First-principles data

Ba-Ni-Pd-Au compound Ba$_{6}$NiPdAu$_{2}$ (space group R3) / r2SCAN (remark: metallic, and in good metals electrons carry most of the heat) / B/G ratio 2.37 / compressional wave velocity 2.46 km/s / shear sound velocity 1.28 km/s / average speed of sound 1.43 km/s / characteristic Debye temperature Θ 123 K / minimal lattice thermal conductivity (k$_{min}$) 0.23 W/m·K
Ca-Rh-Ag compound Ca$_{2}$RhAg (space group P4/mmm) / r2SCAN (remark: metallic, and in good metals electrons carry most of the heat) / B/G ratio 2.05 / compressional wave velocity 4.05 km/s / shear sound velocity 2.20 km/s / average speed of sound 2.46 km/s / characteristic Debye temperature Θ 260 K / minimal lattice thermal conductivity (k$_{min}$) 0.60 W/m·K
In-Ga-Al compound In$_{2}$Ga$_{5}$Al (space group P$\bar{1}$) / r2SCAN (remark: metallic, and in good metals electrons carry most of the heat) / B/G ratio 2.76 / compressional wave velocity 3.53 km/s / shear sound velocity 1.75 km/s / average speed of sound 1.96 km/s / characteristic Debye temperature Θ 213 K / minimal lattice thermal conductivity (k$_{min}$) 0.52 W/m·K
Ba$_{2}$Zn$_{3}$AlGe$_{4}$ (barium zinc aluminum germanide) (space group P$\bar{4}$m2) / r2SCAN (remark: metallic, and in good metals electrons carry most of the heat) / B/G ratio 1.48 / compressional wave velocity 4.39 km/s / shear sound velocity 2.61 km/s / average speed of sound 2.89 km/s / characteristic Debye temperature Θ 308 K / minimal lattice thermal conductivity (k$_{min}$) 0.69 W/m·K
La2GaAl3 (space group Fmmm) / r2SCAN (remark: metallic, and in good metals electrons carry most of the heat) / B/G ratio 1.28 / compressional wave velocity 5.36 km/s / shear sound velocity 3.31 km/s / average speed of sound 3.65 km/s / characteristic Debye temperature Θ 371 K / minimal lattice thermal conductivity (k$_{min}$) 0.77 W/m·K
YMoB$_{3}$ (yttrium molybdenum boride) (space group P2$_{1}$/m) / r2SCAN (remark: metallic, and in good metals electrons carry most of the heat) / B/G ratio 1.26 / compressional wave velocity 8.19 km/s / shear sound velocity 5.09 km/s / average speed of sound 5.61 km/s / characteristic Debye temperature Θ 739 K / minimal lattice thermal conductivity (k$_{min}$) 2.0 W/m·K
Fe$_{3}$Co$_{3}$Si$_{2}$ (iron cobalt silicide) (space group Pmmm) / r2SCAN (remark: metallic, and in good metals electrons carry most of the heat) / B/G ratio 1.88 / compressional wave velocity 7.12 km/s / shear sound velocity 3.97 km/s / average speed of sound 4.42 km/s / characteristic Debye temperature Θ 593 K / minimal lattice thermal conductivity (k$_{min}$) 1.7 W/m·K
ZnP$_{4}$ (zinc phosphide) (space group P2$_{1}$/c) / r2SCAN / B/G ratio 1.64 / compressional wave velocity 5.95 km/s / shear sound velocity 3.45 km/s / average speed of sound 3.83 km/s / characteristic Debye temperature Θ 432 K / minimal lattice thermal conductivity (k$_{min}$) 1.0 W/m·K
Sr-Cu-Bi compound SrCuBi (space group P6$_{3}$/mmc) / r2SCAN+rVV10 / B/G ratio 1.45 / compressional wave velocity 3.58 km/s / shear sound velocity 2.14 km/s / average speed of sound 2.37 km/s / characteristic Debye temperature Θ 235 K / minimal lattice thermal conductivity (k$_{min}$) 0.48 W/m·K
Sr-Ir-Ga compound Sr$_{3}$IrGa$_{3}$ (space group C2/m) / r2SCAN (remark: metallic, and in good metals electrons carry most of the heat) / B/G ratio 2.97 / compressional wave velocity 3.12 km/s / shear sound velocity 1.50 km/s / average speed of sound 1.69 km/s / characteristic Debye temperature Θ 168 K / minimal lattice thermal conductivity (k$_{min}$) 0.38 W/m·K
hexagonal Co$_{3}$N / r2SCAN (remark: metallic, and in good metals electrons carry most of the heat) / B/G ratio 2.12 / compressional wave velocity 6.35 km/s / shear sound velocity 3.42 km/s / average speed of sound 3.82 km/s / characteristic Debye temperature Θ 533 K / minimal lattice thermal conductivity (k$_{min}$) 1.6 W/m·K
Sc$_{5}$Al$_{2}$Sb (scandium aluminum antimonide) (space group I4/mcm) / r2SCAN (remark: metallic, and in good metals electrons carry most of the heat) / B/G ratio 1.54 / compressional wave velocity 5.96 km/s / shear sound velocity 3.51 km/s / average speed of sound 3.89 km/s / characteristic Debye temperature Θ 415 K / minimal lattice thermal conductivity (k$_{min}$) 0.93 W/m·K
Ti-Ta-Pt compound TiTaPt$_{2}$ (space group Cmmm) / r2SCAN (remark: metallic, and in good metals electrons carry most of the heat) / B/G ratio 2.08 / compressional wave velocity 4.88 km/s / shear sound velocity 2.64 km/s / average speed of sound 2.95 km/s / characteristic Debye temperature Θ 350 K / minimal lattice thermal conductivity (k$_{min}$) 0.90 W/m·K
La$_{4}$P$_{3}$Se (space group Cmmm) / r2SCAN+rVV10 (remark: metallic, and in good metals electrons carry most of the heat) / B/G ratio 1.67 / compressional wave velocity 5.09 km/s / shear sound velocity 2.94 km/s / average speed of sound 3.26 km/s / characteristic Debye temperature Θ 321 K / minimal lattice thermal conductivity (k$_{min}$) 0.67 W/m·K
Ti-Rh-Cu compound Ti$_{4}$Rh$_{3}$Cu$_{4}$ (space group Immm) / r2SCAN (remark: metallic, and in good metals electrons carry most of the heat) / B/G ratio 2.82 / compressional wave velocity 5.68 km/s / shear sound velocity 2.78 km/s / average speed of sound 3.13 km/s / characteristic Debye temperature Θ 389 K / minimal lattice thermal conductivity (k$_{min}$) 1.1 W/m·K
Mn-Ru compound MnRu$_{5}$ (space group P$\bar{6}$2m) / r2SCAN (remark: metallic, and in good metals electrons carry most of the heat) / B/G ratio 1.65 / compressional wave velocity 6.54 km/s / shear sound velocity 3.79 km/s / average speed of sound 4.20 km/s / characteristic Debye temperature Θ 527 K / minimal lattice thermal conductivity (k$_{min}$) 1.4 W/m·K